{"compound": "B2CoPt", "space_group": "I-4m2", "method": "LDA", "mean density of states in a window of roughly ±0.2 eV centred on EF [states/eV per atom]": 0.275}
{"compound": "CNTi2", "space_group": "P4/mmm", "system": "(100) in-plane biaxial strain of +1.5%", "method": "PBEsol", "mean density of states in a window of roughly ±0.2 eV centred on EF [states/eV per atom]": 0.314, "mean Fermi velocity ⟨vF⟩ [10⁵ m/s]": 6.013, "strain-induced change in total energy [meV/atom]": 7.928, "mean in-plane normal stress in the tension-positive convention [GPa]": 8.843}
{"compound": "CoNiSi2", "space_group": "P4/mmm", "method": "SCAN", "mean density of states in a window of roughly ±0.2 eV centred on EF [states/eV per atom]": 0.470}
{"compound": "Co7Mn", "space_group": "P4/mmm", "system": "+3% equibiaxial strain in (001), other strain components zero", "method": "PBEsol", "mean density of states in a window of roughly ±0.2 eV centred on EF [states/eV per atom]": 1.297, "spin polarization around the Fermi energy [%]": -69.20, "maximum site-projected spin moment [μ_B]": 2.995, "strain-induced change in total energy [meV/atom]": 25.42, "mean in-plane normal stress in the tension-positive convention [GPa]": 11.91}
{"compound": "Ag7AuInSn", "space_group": "Pm", "system": "+1.6% [001] uniaxial strain, lateral dimensions fixed", "method": "r2SCAN", "mean density of states in a window of roughly ±0.2 eV centred on EF [states/eV per atom]": 0.295, "strain-induced change in total energy [meV/atom]": 1.329, "uniaxial stress (+ tensile, − compressive) [GPa]": 1.377}
{"compound": "C5GeSi4", "space_group": "R3m", "system": "under 1.5 GPa pressure", "method": "rev-vdW-DF2", "remark": "doubtful", "mean density of states in a window of roughly ±0.2 eV centred on EF [states/eV per atom]": 0.175}
{"compound": "S", "space_group": "Pbam", "system": "under 4.5 GPa pressure", "method": "PW91", "mean density of states in a window of roughly ±0.2 eV centred on EF [states/eV per atom]": 0.387, "mean Fermi velocity ⟨vF⟩ [10⁵ m/s]": 9.361}
{"compound": "HfNbO6Sr2", "space_group": "P4/mmm", "method": "vdW-DF-cx", "mean density of states in a window of roughly ±0.2 eV centred on EF [states/eV per atom]": 0.225}
{"compound": "HfPt6Si2", "space_group": "P-6", "system": "under 9 GPa pressure", "method": "optB88-vdW", "mean density of states in a window of roughly ±0.2 eV centred on EF [states/eV per atom]": 0.191}
{"compound": "NbSi6Ta2", "space_group": "C222", "method": "BLYP", "mean density of states in a window of roughly ±0.2 eV centred on EF [states/eV per atom]": 0.334}
{"compound": "tetragonal As2Th", "method": "vdW-DF-cx", "mean density of states in a window of roughly ±0.2 eV centred on EF [states/eV per atom]": 0.374}
{"compound": "Ni4TiW", "space_group": "F-43m", "method": "PBE", "mean density of states in a window of roughly ±0.2 eV centred on EF [states/eV per atom]": 1.321, "spin polarization around the Fermi energy [%]": 5.82, "maximum site-projected spin moment [μ_B]": 0.483}
{"compound": "MoSe2Te2Ti", "space_group": "P-6m2", "method": "PBE+rVV10L", "mean density of states in a window of roughly ±0.2 eV centred on EF [states/eV per atom]": 0.474}
{"compound": "CPbSiSn", "space_group": "R3m", "system": "cell parameters taken from GeSiCSn", "method": "LAK", "mean density of states in a window of roughly ±0.2 eV centred on EF [states/eV per atom]": 0.261}
{"compound": "Na2S4WZr", "space_group": "P-6m2", "system": "+1.5% equibiaxial strain in (11-20), other strain components zero", "method": "PBEsol", "mean density of states in a window of roughly ±0.2 eV centred on EF [states/eV per atom]": 0.698}
{"compound": "GePb3C3Sn", "space_group": "Pmm2", "system": "-1.5% uniaxial strain along [100]", "method": "r2SCAN", "mean density of states in a window of roughly ±0.2 eV centred on EF [states/eV per atom]": 0.169, "uniaxial stress (+ tensile, − compressive) [GPa]": -1.709}
{"compound": "rock-salt InN", "space_group": "Fm-3m", "method": "WC", "remark": "doubtful", "mean density of states in a window of roughly ±0.2 eV centred on EF [states/eV per atom]": 0.018}
{"compound": "N3NbTa2", "space_group": "P-6", "method": "WC", "mean density of states in a window of roughly ±0.2 eV centred on EF [states/eV per atom]": 0.113}
{"compound": "CMoSiZr", "space_group": "R3m", "method": "r2SCAN", "mean density of states in a window of roughly ±0.2 eV centred on EF [states/eV per atom]": 0.304, "mean Fermi velocity ⟨vF⟩ [10⁵ m/s]": 3.029}
{"compound": "HfCuTeSe", "space_group": "R3m", "system": "at 8 GPa", "method": "PBE", "mean density of states in a window of roughly ±0.2 eV centred on EF [states/eV per atom]": 0.520, "mean Fermi velocity ⟨vF⟩ [10⁵ m/s]": 4.540}
{"compound": "Au3Si", "space_group": "Fm-3m", "method": "LDA", "mean density of states in a window of roughly ±0.2 eV centred on EF [states/eV per atom]": 0.183, "mean Fermi velocity ⟨vF⟩ [10⁵ m/s]": 11.67}
{"compound": "Se4TaZr", "system": "sheet, +0.8% in-plane biaxial strain", "method": "PBE", "mean density of states in a window of roughly ±0.2 eV centred on EF [states/eV per atom]": 0.390}
{"compound": "Re3B", "space_group": "Cmcm", "system": "-2.4% uniaxial strain along [100]", "method": "PBEsol", "mean density of states in a window of roughly ±0.2 eV centred on EF [states/eV per atom]": 0.539}
{"compound": "N5NbTi4", "space_group": "C2/m", "method": "LDA (VWN)", "mean density of states in a window of roughly ±0.2 eV centred on EF [states/eV per atom]": 0.433}
{"compound": "Cd3P2", "space_group": "Pn-3m", "method": "PBE+rVV10L", "remark": "doubtful", "mean density of states in a window of roughly ±0.2 eV centred on EF [states/eV per atom]": 0.104}
{"compound": "AlMo2TaW4", "space_group": "P4/mmm", "method": "PBE", "mean density of states in a window of roughly ±0.2 eV centred on EF [states/eV per atom]": 0.770}
{"compound": "La2O6ScTi", "space_group": "P4/mmm", "method": "PBEsol", "mean density of states in a window of roughly ±0.2 eV centred on EF [states/eV per atom]": 0.334}
{"compound": "CuGaSb2Te5", "space_group": "P3m1", "system": "(0001) in-plane biaxial strain of +1.2%", "method": "optB88-vdW", "mean density of states in a window of roughly ±0.2 eV centred on EF [states/eV per atom]": 0.308}
{"compound": "Pt6SiZn", "space_group": "P4/mmm", "method": "WC", "mean density of states in a window of roughly ±0.2 eV centred on EF [states/eV per atom]": 0.642}
{"compound": "AgInLi2", "space_group": "F-43m", "method": "PBEsol", "mean density of states in a window of roughly ±0.2 eV centred on EF [states/eV per atom]": 0.319, "mean Fermi velocity ⟨vF⟩ [10⁵ m/s]": 10.38, "GH [GPa]": 21.44, "E_VRH [GPa]": 56.46, "C11 [GPa]": 61.55, "C12 [GPa]": 46.14}
{"compound": "Ge2MoSi2V", "space_group": "F222", "system": "cell parameters taken from TiMoGe2Si2", "method": "r2SCAN", "mean density of states in a window of roughly ±0.2 eV centred on EF [states/eV per atom]": 0.553}
{"compound": "SSe3VW", "space_group": "P3m1", "system": "cell parameters taken from NbWSSe3", "method": "LDA", "mean density of states in a window of roughly ±0.2 eV centred on EF [states/eV per atom]": 0.417, "spin polarization around the Fermi energy [%]": -39.77, "maximum site-projected spin moment [μ_B]": 0.629}